compound  case  method  remark  (-1/-2) charge transition level above the VBM of amorphous In2O3 [eV]
interstitial oxygen near the interface between amorphous HfO2 and the underlying amorphous In2O3  2.9 Å into amorphous In2O3 from interface 2, bonded to 1 Hf + 2 In at charge +1 and to 4 In at charge -2  HISS  one site in one model; a metastable level in HSE06; not converged with the cell's size; its depth differs with its charge; the same calculation in HSE06 missed its lab check  1.68